r²SCAN+rVV10 gives the band of the Si-O stretch of OH bonded to Si (the higher in wavenumber of 2 such; 3 modes per cell) at the reacting site before the step O-H* + HfCl4 → O-HfCl3* + HCl on α-quartz SiO2(10-10) with 7.6 vicinal silanols per nm² (1.3 nm² surface cell) an average bond length for the stretching mode of 1.616 Å and a bond-projected interatomic force constant in Cartesian coordinates of 28.2 eV/Å².